{"formula": "hydroxylated (101) face of α-cristobalite SiO2 with 4.9 OH nm⁻² present as single silanols", "case": "band of the O-H stretch of weakly hydrogen-bonded OH bonded to Si (2 modes per cell) at the reacting site before the step B-O-H* + HfCl4 → B-O-HfCl3* + HCl (earlier: BCl3 binds at O-H and loses Cl as HCl, then H2O replaces the grafted group's Cl with OH, releasing HCl (twice)), slab model with a cell area of 1.6 nm²", "xc": "r2SCAN+rVV10", "remark": "such values missed their lab check in r2SCAN+rVV10; rough for a hydrogen-bonded group", "anharmonic vibrational frequency in the Morse approximation [cm-1]": 3555}